When an individual Fe atom on an uncovered MgO(100) substrate is calculated with r²SCAN+rVV10, the nearest O neighbor distance at the minimum-energy binding site is 1.89 angstrom, the perpendicular height over the clean surface's highest atom, in the most favorable site is 2.00 angstrom, the atoms-in-molecules (AIM) charge at the lowest-energy site is -0.08 e and the unsigned Hirshfeld spin moment of the adatom in its ground-state adsorption site is 3.86 μB.
We ran r²SCAN+rVV10 on a single Au adatom on bare monoclinic ZrO2(-111) and found that its nearest O neighbor distance at the minimum-energy binding site is 2.18 angstrom, its perpendicular height over the clean surface's highest atom, in the most favorable site is 1.08 angstrom, its atoms-in-molecules (AIM) charge at the lowest-energy site is -0.11 e and its unsigned Hirshfeld spin moment of the adatom in its ground-state adsorption site is 0.66 μB.